Simulation summary

When an O atom (bonded to 3 In; 3.44 Å from the defect) at an O vacancy holding one H (charge +1; as H on metal; the missing O was bonded to 3 In and 1 Zn; nearest metals Zn at 1.8 Å, In at 2.1 Å, In at 2.4 Å, In at 2.5 Å and Ga at 3.6 Å) in am-InGaZnO₄ is calculated with r2SCAN (remark: such values missed their lab check; a learned potential made the glass), the electric quadrupole coupling constant C_Q of the O-17 nucleus is 4.97 MHz and the ηQ is 0.44. When the reaction [C3H7O]* + Mo(CO)6 → [C3H7O]Mo(CO)5* + CO at a full inhibitor layer of isopropanol (bound by iPrOH + OH* → C3H7O* + H2O; 3.6 per nm²) on amorphous Al2O3 with 7.2 OH per nm² (1.11 nm² cell) is calculated with r2SCAN+rVV10 (remark: one patch of a glass that a learned potential made; the slab has a lower form), the interatomic distance between the reacting molybdenum and oxygen atoms at the transition state is 3.05 Å and the interatomic distance between the reacting molybdenum and carbon atoms at the transition state is 3.09 Å.